Calculated properties

We ran HSE06 hybrid DFT on In2PAs in Cm and found that its separation of the closest pair of atoms is 2.556 Å.

We ran DFT (PBEsol) on IrCo4Al5(010) in Cmmm, no. 65 (10.1 Å film) and found that its work function is 4.96 eV.

We ran PBEsol+DMFT on BaTiF5 in C2/c, no. 15 and found that its maximum long-time d-shell magnetic moment in the paramagnetic phase is 0.990 μ_B and its largest instantaneous d-shell magnetic moment is 1.209 μ_B.

When the (110) surface of Ti3Ru2Cu in P4/mmm (8.6 Å film) is calculated with r2SCAN+SOC, the work function is 4.46 eV.

We ran r2SCAN meta-GGA on the H_i⁰ defect in NbWIr6 in P-6m2, no. 187 (24-atom cell) and found that its DOS near E_F (about ±0.4 eV) is 0.447 states/eV per atom.

We ran DFT (PBEsol) on Y5P4S(100) in I4/m, no. 87 (8.8 Å film) and found that its calculated band gap E_g is 0.00 eV.

We ran DFT (PBEsol) on a thin (111)-oriented layer of Ag3ZnIn8 (about 11 Å thick) (remark: doubtful) and found that its DOS near E_F (about ±0.2 eV) is 0.430 states/eV per atom.

When the (110) surface of InNiGe in F-43m (4.2 Å film) is calculated with DFT-LDA (remark: doubtful: it includes the strain energy of another functional's geometry), the surface formation energy is 1.16 J/m^2.

We ran DFT (PBEsol) on the Ag_Pt defect (14-fold site) in Pt3NiAl4 in P4/mmm, no. 123 (1 in 12) and found that its substitution energy is 1.39 eV.

When BeTl2SiTe4(100) in I-42m, no. 121 (8.3 Å film) is calculated with HSE06 hybrid DFT, the calculated lowest direct bandgap is 1.089 eV.

We ran HSE06 hybrid DFT on the V_Se⁰ defect (site 2 of 2) in ScSe in P63/mmc, no. 194 (32-atom cell) and found that its DOS near E_F (about ±0.4 eV) is 0.381 states/eV per atom.

When a sheet of NiV2F12 in P-1 (2 layers) is calculated with rVV10 (remark: doubtful), the electron effective mass is 7.12 mₑ.

When the Y_Sb defect in rhombohedral Sb in R-3m, no. 166 (1.85% Y) is calculated with DFT (PBEsol), the DOS near E_F (about ±0.4 eV) is 0.249 states/eV per atom.

When P substituting for S (site 5 of 8) in TiSnPt2S8 in P3m1 (1 in 32) is calculated with r2SCAN+rVV10, the lattice parameter a is 3.556 Å, the unit-cell parameter c is 21.68 Å, the average nearest-neighbor distance at the 3-coordinate dopant site is 2.361 Å and the ΔV/V (per-atom volumes) is -1.467 %.

When the (001) surface of CaMgIn in Pnma (8.7 Å film) is calculated with DFT-LDA (remark: doubtful: it includes the strain energy of another functional's geometry), the surface formation energy is 0.87 J/m^2.

We ran HSE06 hybrid DFT on the Ta_Ba defect in BaSi2 in P4332, no. 212 (25% Ta) and found that its calculated energy separation between the highest filled and lowest empty states is 0.000 eV.

When Ga7FeN in I4mm is calculated with HSE06 hybrid DFT, the calculated band gap E_g is 0.00 eV.

When B4P2AsSb(11-20) in R3m, no. 160 (6.7 Å film) is calculated with r2SCAN+D4, the calculated lowest direct bandgap is 0.922 eV.

We ran DFT (PBEsol) on In substituting for Sn (6-fold site) in CaSn2 in R-3m (1 in 16) and found that its substitution energy is -0.02 eV.

We ran HISS on BaMnP2Se8(10-10) in P-3, no. 147 (15.8 Å film) and found that its magnetic moment is 0.25 μ_B/atom.

We ran r2SCAN meta-GGA on Au2Al(001) in I41/amd, no. 141 (5.7 Å film) (remark: doubtful) and found that its surface formation energy is 0.71 J/m^2.

We ran sX-LDA on Pb3SSeTe(110) in P21/m, no. 11 (7.7 Å film) and found that its ionization potential (IP) is 5.10 eV.

We ran DFT (PBEsol) on the (100) surface of BaGa2Ge2 in Cmcm (8.8 Å film) and found that its work function is 3.47 eV.

When Ti2CrSi2 in P4/mbm, no. 127 is calculated with SevenNet-0 (machine-learned potential), the Hill-averaged shear modulus G_H is 57.56 GPa, the modulus of elasticity (Hill average) is 155.0 GPa, the C11 is 241.3 GPa, the C12 is 128.2 GPa, the C13 is 146.8 GPa and the C33 is 191.2 GPa.